SevenNet-l3i5+D3(BJ) (machine-learned potential) run on Li₂TaNbO₆ (lithium tantalum niobium oxide) (#146), biaxial ε_∥ = -1%, (0001) plane finished: E(ε) − E(0) = 1.422 meV/atom, direction-averaged in-plane stress σ_ip (positive for tension) = -2.144 GPa
PBE+U run on NaTlNi2O3 (P212121) finished: atomic volume = 14 Å³/atom
PET-OMAD-S (machine-learned potential) run on Ba2ZrTiO6 (P4/mmm), +2% uniaxial strain along [001], other dimensions held finished: E(ε) − E(0) = 4.714 meV/atom, uniaxial tensile stress (negative in compression) = 5.390 GPa
DFT (PBE) run on Ga₂Al₂N₃As (#156) finished: volumetric mass density = 4.740 g/cm^3, average nearest-neighbor distance = 2.014 Å, lattice parameter a = 3.321 Å, c lattice constant = 11.38 Å, mean bond length between the As site and its 4 nearest neighbours = 2.384 Å